DFT results

crystal	symmetry	functional	result
Ti6TeSe	Pm-3	optB88-vdW	volume 17.0 Å3/atom
WMo2S3Te3	Cm	PET-OMat-S+D3(BJ) (machine-learned potential)	shear modulus (VRH average) 44.52 GPa; Young's modulus E in the Hill approximation 110.3 GPa; Poisson's ratio νH in the Hill approximation 0.239